First-principles data

4H-silicon carbide, B_C-C_i complex, 4H polytype, charge -1, Cs symmetry by RPBE at r2SCAN's lattice => d(C–B) at the defect 1.451 Å